[r2SCAN on r2SCAN+rVV10 geometries] unsupported slab model of β-Ga₂O₃(100) built from 6 cation layers of the C2/m crystal, indexed on a 12.2 × 3.0 × 5.8 Å cell, 2×1 cell, bare, doped with 1 Si for Ga and 1 N for O per 35 Å² cell, dopants in the middle layers (remark: not checked against measurements): solution energy (taking up α-cristobalite and NH3 and giving off β-Ga2O3 and H2O) = 2.211 eV per Si, magnitude of the doping-induced change in the vacuum-level step = 0.70 eV
[PBEsol on r2SCAN+rVV10 geometries] freestanding ZrO₂ membrane with (101) faces and 6 cation layers, derived from the tetragonal P42/nmc polymorph, indexed on a 3.6 × 3.6 × 5.2 Å cell, with 2 H2O taken up on each face, doped with 1 Si for Zr per 45 Å² cell, dopants in the second cation layer (remark: not checked against measurements): Si solution energy E_sol (α-cristobalite as source, monoclinic ZrO₂ as by-product) = 0.333 eV per Si